MACE-MPA-0+D3(BJ) (machine-learned potential) predicts that YOI [P4/nmm] has an elastic tensor component C44 of 6.35 GPa and a VRH Poisson's ratio of 0.243. PET-MAD-S 1.6 (machine-learned potential) gives GaVC2 [P6_3mc, #186] an elastic tensor component C44 of 59.92 GPa, a VRH Poisson's ratio of 0.320, a longitudinal sound velocity v_l (polycrystalline) of 7.280 km/s, a transverse elastic wave velocity in the polycrystal of 3.744 km/s and a Θ_D (elastic) of 545.7 K.